Simulation summary

[DFT (PBEsol)] Ir4Mg3Si in I4/mmm, No. 139, using the Ir4Zn3Si cell parameters: bulk modulus K = 244 GPa
[SevenNet-0 (machine-learned potential)] BaAl2SnO6 in P4/mmm, No. 123: bulk modulus K = 171 GPa
[DFT (PBEsol)] BaZnAlGa2 in Imm2: bulk modulus K = 56 GPa
[MACE-MPA-0 (machine-learned potential)] LaMnCoP2 in F222: bulk modulus K = 96 GPa
[SevenNet-l3i5 (machine-learned potential)] ZnInSbSe in R3m: bulk modulus K = 41 GPa
[PET-MAD-S 1.6 (machine-learned potential)] ScRh5Sb in P4/mmm: bulk modulus K = 169 GPa
[HSE06 hybrid DFT] Mg3TaAu4 in P4/mmm: bulk modulus K = 108 GPa
[PET-OMat-S (machine-learned potential)] NbNi2Pt3Al2 in P3m1, No. 156: bulk modulus K = 185 GPa
[MACE-MPA-0 (machine-learned potential)] Ca2Ag8BiSb in P-4m2, No. 115: bulk modulus K = 56 GPa
[MACE-MPA-0 (machine-learned potential)] PtIrNi2Al4 in Pmm2, No. 25: bulk modulus K = 194 GPa
[r2SCAN meta-GGA] Zr2ZnAl in Pmmm, No. 47: bulk modulus K = 107 GPa
[MACE-MPA-0 (machine-learned potential)] La2Pd2Tl in P4/mbm, No. 127: bulk modulus K = 62 GPa